DFT results

r2SCAN predicts that an iron-on-magnesium substitution in güggenite (Cu2MgO3) (1 out of 8) has a lattice constant a of 4.013 Å, a lattice constant b of 9.423 Å, a lattice constant c of 3.176 Å, a mean distance from the doped site to its 6 nearest neighbours of 2.052 Å and a change in volume per atom of 0.505 %.